Computed values

gaseous RhH(CO)2 (name: dicarbonylhydridorhodium) was studied in binary-encounter-Bethe (BEB) theory on Hartree-Fock orbitals with an ωB97M-V threshold (remark: not checked against measurements; Hartree-Fock's electronic state may differ from DFT's), where its total ionisation cross section σ_ion for 10 eV electrons equals 0.268 Å², its total ionisation cross section σ_ion for 12 eV electrons equals 0.762 Å², its total ionisation cross section σ_ion for 15 eV electrons equals 1.86 Å², its total ionisation cross section σ_ion for 20 eV electrons equals 3.76 Å², its total ionisation cross section σ_ion for 30 eV electrons equals 7.13 Å² and its total ionisation cross section σ_ion for 50 eV electrons equals 10.2 Å².
The O_i–O_i center in β-N4Si3 (charge -2, on the N site with 3 Si at 1.73 to 1.74 Å, atom: O with 3 Si at 1.67 to 2.00 Å, part of the defect) was studied in r²SCAN ΔSCF (remark: such values missed their lab check), where its O 1s BE shift referenced to the oxygen-on-nitrogen defect with charge +1 equals -4.47 eV, its O 1s BE shift due to initial-state effects, relative to the O-on-N defect at q = +1 equals -4.65 eV and its final-state contribution to the O 1s core-level shift relative to O on the N site in charge state +1 equals 0.18 eV.
Within ωB97X-D3(BJ), the pre-reaction complex of the gas-phase protolysis Al(CH3)2Cl + HN(CH3)2 → Al(N(CH3)2)(CH3)2 + HCl (singlet state) is found to have an entropy minus the summed entropies of the isolated reactants, all at 1 bar and 298 K of -176.7 J/(mol K) and a Hirshfeld fragment charge (first reactant) of -0.34 e.
The C_i–B_C center in 4H-CSi (space group P6_3mc, no. 186) (4H polytype, charge -1, on the C site with 4 Si at 1.89 Å, atom: C with 1 B at 1.45 Å and 3 Si at 1.78 to 1.93 Å, part of the defect) was studied in r²SCAN, where its net Bader charge on C in the ground state equals -2.73 e.
the gas-phase reaction ZnCl2(AsH3) → ZnCl2 + AsH3 was studied in a collision-limit estimate on r²SCAN-D4//PBE0-D3(BJ) (remark: not checked against measurements), where its log10 of an upper bound on the high-pressure rate constant in s⁻¹ at 200 °C equals 11.6, its log10 of an upper bound on the high-pressure rate constant in s⁻¹ at 300 °C equals 12.2 and its log10 of an upper bound on the high-pressure rate constant in s⁻¹ at 400 °C equals 12.6.
Within LC-ωPBE-D3(BJ)/SMD//B3LYP-D4 with no outer waters, [Ga(H2O)6]³⁺ + H2PO2⁻ ⇌ [Ga(H2PO2)(H2O)5]²⁺ + H2O in water (ligand, in any protonation state: hypophosphite) (remark: the same calculation in ωB97M-V/SMD missed its lab check; the method's mean absolute error on like measurements is 8.8 log units) is found to have a lg K for complex formation at 25 °C of 13.1.
the reaction SiH2Cl* → SiHCl* + H* on W(110) was studied in harmonic transition-state theory on r²SCAN+rVV10//rev-vdW-DF2 (remark: the same calculation in rev-vdW-DF2 missed its lab check on barriers), where its log10 of the reverse rate constant in s⁻¹ at 300 °C, per site at unit coverages equals 8.2.
Within HSE06 (partly with r²SCAN force constants) + T-matrix and Boltzmann transport, the point defect La_C in C (space group Fd-3m, no. 227) (charge state +1, free-carrier scattering neglected) (remark: the same calculation in r2SCAN missed its lab check on dopants that give free carriers; from a small supercell, whose images affect the defect strongly) is found to have a critical defect density nc for a 10% loss of lattice thermal conductivity (LTC) at 300 K of 7.7e+17 cm^-3 and a critical defect density nc for a 50% loss of lattice thermal conductivity (LTC) at 300 K of 1.2e+19 cm^-3.
Within r²SCAN, an In atom (bonded to 5 O at 2.04 to 2.33 Å) in non-crystalline InGaZnO4 (pristine, quenched model 6) (remark: such values missed their lab check, which had only other elements; a learned potential made the glass) is found to have an indium-115 quadrupolar coupling C_Q of 294 MHz and a ηQ of 0.84.
La/Ta co-doped tetragonal ZrO2 (P42/nmc) with 6.25% La and 6.25% Ta on the cation sites (epitaxially strained to the (001) plane of the polar phase at 0% biaxial strain, in its own lowest-energy orientation, single Zr28La2Ta2O64 SQS) was studied in r²SCAN+rVV10, where its cell volume per cation equals 34.47 Å3 and its σin-plane, mean (+ tensile, − compressive) equals 0.2 GPa.
Within RPBE//r²SCAN+rVV10, the reaction HCl(g) → Cl(surface) + 1/2 H2(g) on AlN(10-10) slab, initially bare, with Cl surface coverage of 13.0 atoms per square nanometre (0.93 nm² supercell) (remark: not checked against measurements; a rebuilt layer, which a real surface needn't reach) is found to have an average ΔE of reaction over the coverage range from zero to the present coverage of 0.01 eV.
Within ωB97X-D3(BJ), the transition state of the gas-phase protolysis ScCp3 + HI → ScCp2I + CpH (S = 0 pathway) is found to have a bond-forming H···C distance of 1.90 angstrom and a MBO of the forming H–C bond of 0.14.
The point defect Cu_Si in zinc blende Si0.5Ge0.5 (an ordered alloy, charge -2, spin 1/2, about Cs symmetry, nucleus: Ge with 1 Cu at 2.36 Å and 3 Si at 2.38 to 2.41 Å, with the most spin) was studied in PBEsol on HSE06 geometries, where its spin density integrated over the atom's Voronoi cell equals 0.140 electrons.
Within r²SCAN ΔSCF on r²SCAN+rVV10 geometries, a surface Ta atom (bonded to 5 N, and to As of the adsorbate; 0.6 Å below the adsorbate-free surface's top heavy atom; one of 2 alike) beside reacted AsH3 (split into AsH2 (on Ta) and H (on Ta)) on bare cubic TaN(100), distorted (coverage 0.65 per nm²) (remark: its lab check passed, but had no case like this; the thin slab distorts; the surface is metastable, as it has a lower form; the slab is probably too thin, so it may be 0.4 eV off; its calibration, in a metal, may not carry over; other products may be lower) is found to have a Ta 4f7/2 core-level binding energy (CLBE, Fermi-level reference, aligned to one measured peak) of 23.72 eV.
The reaction Hf(Me2amd)3* + F* → Hf vacancy + HfF(Me2amd)3(g) (Me2amd = N,N'-dimethylacetamidinate) at a top Hf atom (originally bonded to already come out onto the surface, 6.3 Å from its site, and has 6 F) on m-HfO2(-111) fluorinated to 18.3 F per nm² (on a reconstructed surface, cell area 1.31 nm²) was studied in HSE06-D3(BJ)//r²SCAN+rVV10 (remark: not checked against measurements; the surface has many rebuilt forms, and lower ones may exist; the surface is metastable, as it has a lower form), where its E_des(etch product) equals 4.23 eV.
W on Hf's site near the interface of amorphous HfO2 on amorphous InGa3Zn2O8 (0.6 Å into the amorphous HfO2 from interface 2, at a site bonded to 6 O) was studied in HSE06 (remark: one site in one model; this method missed its lab check), where its 183W isotropic hyperfine interaction at the main spin-bearing atom, charge state +1 equals -117.4 MHz.
single Ta adatom on a free-standing pristine hexagonal SiO2 bilayer was studied in rev-vdW-DF2 on r²SCAN+rVV10 geometries (remark: the same calculation in r2SCAN+rVV10 missed its lab check), where its binding energy at the most stable site, relative to the free atom (positive = bound) equals 2.11 eV.
Within r²SCAN+rVV10, tetragonal P42/nmc HfO2 with Sc substituting 6.25% of the cation sites and charge-compensating vacancies on 1.56% of the O sites (epitaxially strained to the (001) plane of the polar phase at -1% biaxial strain, in its own lowest-energy orientation, single Hf30Sc2O63 SQS) is found to have an average Bader charge per Sc atom of 2.13 e, an average Bader charge per Hf atom of 2.73 e and an average Bader charge per O atom of -1.37 e.
Within ωB97M-V/SMD//B3LYP-D4, the second transition state in the aqueous cleavage of the Si-C bond of Si(OH)2F-CH2SiH3 (a cluster model of SiC or SiCO) by OH⁻ (3 further explicit waters, etchant at 1 mol/L, associative path; at this point: Si-C breaks and H transfer) is found to have a Wiberg bond index of the Si–C bond to the leaving group of 0.17, a q_IAO(central Si) of 1.94 e and an IAO partial charge of the leaving carbon atom of -1.22 e.
Within r²SCAN, fluorite CoSi2(211) with a flat, clean surface (primitive in-plane cell) (remark: not checked against measurements) is found to have a fraction of electrons undergoing interband reflection of 0.52.
The reaction O-H* + ZnEt2 → O-ZnEt* + C2H6 (ZnEt2 = diethylzinc) on OH-terminated amorphous Al2O3 (7.2 OH nm⁻²) (in-plane cell area 1.11 nm², pressure of the gas 10 Pa) was studied in transition-state theory on ωB97M-V//r²SCAN+rVV10 (remark: not checked against measurements; one patch of a glass that a learned potential made; the slab has a lower form), where its activation energy from the local Arrhenius slope for gaseous product desorption at 250 °C equals 0.23 eV and its log10 k in s⁻¹ for the product desorption step at 250 °C equals 12.7.
Within RPBE//r²SCAN+rVV10, the etch step H2O2(g) → H2O (near the surface, with no covalent bond to it) + O (on the site's own Si and its neighbour Si), with the surface's Si-Si (the named bond) parted (the first reaction of H2O2 near the Si-Si dimer bond of (*O)(*Si)(*SiH)SiH; O inserted in one of its back bonds) on Si(100)-(2×1) slab fully H-capped at the dimers, one H per dimer atom (1.18 nm² supercell) (remark: not checked against measurements) is found to have an E_ads of the reactant prior to reaction (more negative = stronger binding) of 0.08 eV and a ΔE_rxn (separated reactants → product) of -4.88 eV.
an isolated neutral B–Br atom pair (projectile: Br, target: B at rest, energy: lab frame, scattering: classical, potential: repulsive part, state: lowest found) was studied in scalar-relativistic r²SCAN (remark: not checked against measurements), where its nuclear stopping cross-section Sn(E) at E = 839 eV equals 416 eV Å², its nuclear stopping cross-section Sn(E) at E = 2518 eV equals 661 eV Å², its nuclear stopping cross-section Sn(E) at E = 8392 eV equals 971 eV Å² and its nuclear stopping cross-section Sn(E) at E = 25175 eV equals 1170 eV Å².
The point defect Bi_Si in sinoite (N2OSi2) was studied in r²SCAN with HSE06 band edges (remark: a further charge may be stable; this method missed its lab check), where its maximum stable charge state, q_max equals 1 e and its lowest stable defect charge state equals -4 e.
the H-elimination step cyclo[C(CHC)CCCHCHCH]* → cyclo[C(CC)CCCHCHCH]* + H* on an Mo(321) slab was studied in rev-vdW-DF2 (remark: this method missed its lab check), where its forward barrier Ea,fwd, referenced to the adsorbed reactant equals 1.03 eV.
a single Cu atom adsorbed on a pseudomorphic Rh bilayer on Ir(111) was studied in GGA-PBEsol (remark: the same calculation in r2SCAN+rVV10 missed its lab check on metal adatoms; the added element's arrangement is assumed), where its Eb of the adatom relative to the free atom (negative = bound) equals -3.478 eV.
Within PBEsol on HSE06 geometries, a Si dangling bond (backed by two Si and one O) (charge +1; 1.0 Å into the Si0.75Ge0.25 from the interface; nearest its centre are Si at 0.0 Å, O at 1.6 Å and Si at 2.3 Å) in a stack of SiO2 on Si0.75Ge0.25(001) pseudomorphic to Si (remark: atoms' shifts narrowly missed their lab check; one small model of the interface; the alloy is an ordered stand-in) is found to have a defect-induced initial-state Si 2p CLS of a single atom at 0.0 Å from the centre of the defect of 1.72 eV, a defect-induced initial-state O 1s CLS of a single atom at 1.6 Å from the centre of the defect of 1.18 eV, an initial-state Si 2p BE shift due to the defect for the atom with the lower of 2 distinct values 2.3 Å from its center of 0.59 eV, an initial-state Si 2p core-level shift (CLS) in binding energy due to the defect for a single atom at 2.3 Å from its centre (higher in value of 2 inequivalent sites there) of 0.75 eV, a defect-induced initial-state Si 2p CLS of a single atom at 3.2 Å from the centre of the defect of 0.60 eV and a defect-induced initial-state O 1s CLS of a single atom at 3.2 Å from the centre of the defect of 0.52 eV.
Within r²SCAN, diffusion of Ru-site Nb via Ru vacancies in Ru (path: the lowest for long-range travel) is found to have a barrier height for migration of 2.45 eV.
Within RPBE//rev-vdW-DF2, Mo(cyclo[CCHCHCHCHCH]) adsorbed on Mo/Si-terminated tetragonal MoSi2(110) (remark: the same calculation in rev-vdW-DF2 missed its lab check) is found to have a formation energy referenced to solid Mo and gas-phase CH4 and H2 of 8.16 eV.
Within r²SCAN, oxygen vacancy near the a-Al2O3/a-InGaZnO4 interface (at a depth of 2.0 Å in amorphous Al2O3 from interface 2, 2-fold coordinated by Al) (remark: one site in one model; one charge is only metastable; the same calculation in HSE06 missed its lab check) is found to have a trap energy ET − EV for the +1/0 transition, with respect to the a-InGaZnO4 valence band of 2.06 eV.
A freestanding 2.93 nm thick membrane with (100) surface orientation, made of AlPt (space group P2_13, no. 198) (thickness: 24 atomic layers, termination on both faces: Al/Pt cut 0.92 Å above the next Al/Pt layer, temperature: 300 K, current direction: less conductive in-plane <100>) was studied in r²SCAN (remark: not checked against measurements), where its width-normalised Sharvin conductance GSh/W equals 6.40 G₀/nm, its conductance per unit cross-section in the ballistic limit equals 0.170 ×10¹⁵ S/m², its Sharvin conductance per unit area relative to the bulk value equals 0.838 and its σ/σ_bulk (same constant τ) equals 0.857.
Within r²SCAN ΔSCF on r²SCAN+rVV10 geometries, a C atom (in C6H15O3Si; bonded to 2 H, O and C; one of 3 alike) of the adsorbed product of the step O-H* + Si(OEt)4 → O-Si(OEt)3* + EtOH on (101) face of alpha-cristobalite SiO2 carrying 4.9 hydroxyls per square nanometre as single silanols (θ = 0.61 nm⁻²) (remark: not checked against measurements; the product may have lower forms) is found to have a core-level C 1s binding-energy shift (relative to C bonded to 2 H, O and C in gaseous Si(OEt)4) of 0.20 eV, an initial-state part of the C 1s shift (relative to C bonded to 2 H, O and C in gaseous Si(OEt)4) of 0.76 eV and a final-state (screening) part of the C 1s shift (relative to C bonded to 2 H, O and C in gaseous Si(OEt)4) of -0.56 eV.